At the DFT-r2SCAN level, GaSb (F-43m) with C on 1.56% of the Sb sites (2.7×10²⁰ cm⁻³) (periodic array of neutral dopants, at the undoped r2SCAN+rVV10 lattice) shows a mean lattice strain Δa/a on cell relaxation of -0.409 % and a ratio of linear lattice strain to dopant concentration, ε/N of -14.90 Å3.
At the DFT-r2SCAN level, InGaZnO4 (R3m) doped with scandium to 7.7×10²⁰ atoms/cm³ (6.25% of the gallium sites) (undoped r2SCAN cell shape and volume, crystal with Ga layers distinct from Zn layers, periodically placed neutral dopants) (remark: not checked against measurements) shows a mean lattice strain Δa/a on cell relaxation of 0.157 %, a Δc/c upon cell relaxation of 0.189 %, a relative linear expansion perpendicular to c expected on cell optimization of 0.141 %, a ratio of linear lattice strain to dopant concentration, ε/N of 2.05 Å3 and a computed band gap change due to dopant-induced lattice strain alone of -0.019 eV.
At the DFT-r2SCAN level, GaSb (space group F-43m) doped with Te to 1.1×10²¹ cm⁻³ (6.25% substitution of Sb) (r2SCAN+rVV10-optimized lattice of the undoped material, ordered uncharged dopants) (remark: rough, as the carriers share unlike valleys) shows a mean lattice strain Δa/a on cell relaxation of 0.408 % and a ratio of linear lattice strain to dopant concentration, ε/N of 3.71 Å3.
According to DFT-r2SCAN, SiGe (F-43m) with Se on 6.25% of the Ge sites (1.5×10²¹ cm⁻³) (ordered alloy, periodic array of neutral dopants, at the undoped r2SCAN lattice) (remark: not checked against measurements) has a mean lattice strain Δa/a on cell relaxation of 0.237 %, a ratio of linear lattice strain to dopant concentration, ε/N of 1.62 Å3 and a computed band gap change due to dopant-induced lattice strain alone of 0.011 eV.
According to DFT-r2SCAN, AlP (space group F-43m) doped with Cd to 1.5×10²¹ cm⁻³ (6.25% substitution of Al) (periodically repeated neutral dopants, lattice constants fixed at the undoped r2SCAN values) (remark: not checked against measurements) has a mean lattice strain Δa/a on cell relaxation of 0.425 %, a ratio of linear lattice strain to dopant concentration, ε/N of 2.80 Å3 and a computed band gap change due to dopant-induced lattice strain alone of 0.023 eV.
According to DFT-r2SCAN, anatase TiO2 (I41/amd) with Sb on 3.12% of the Ti sites (9.1×10²⁰ cm⁻³) (periodic array of neutral dopants, at the undoped r2SCAN lattice) (remark: not checked against measurements) has a mean lattice strain Δa/a on cell relaxation of 0.165 %, a Δc/c upon cell relaxation of -0.036 %, a relative linear expansion perpendicular to c expected on cell optimization of 0.265 %, a ratio of linear lattice strain to dopant concentration, ε/N of 1.80 Å3 and a computed band gap change due to dopant-induced lattice strain alone of -0.018 eV.
At the DFT-r2SCAN level, InGaZnO4 (R3m) doped with cerium to 7.7×10²⁰ atoms/cm³ (6.25% of the gallium sites) (undoped r2SCAN cell shape and volume, crystal with Ga layers distinct from Zn layers, periodically placed neutral dopants) (remark: not checked against measurements) shows a mean lattice strain Δa/a on cell relaxation of 0.471 %, a Δc/c upon cell relaxation of 0.446 %, a relative linear expansion perpendicular to c expected on cell optimization of 0.484 %, a ratio of linear lattice strain to dopant concentration, ε/N of 6.15 Å3 and a computed band gap change due to dopant-induced lattice strain alone of -0.054 eV.